monoclinic HfO2, C–Ti defect pair (CO–TiHf) by HSE (remark: C_O–Ti_Hf(+6) may not be converged; the host may rearrange around C_O(+6); C_O(+6) may not be converged) → binding energy (positive if they attract) (Fermi level at the host's own trapped hole's level) 0.66 eV